Computed values

[HSE] BaMg2Te2S (Imm2): alloy formation enthalpy from the Immm parent compounds BaMg2S3 and BaMg2Te3 = 37.96 meV/atom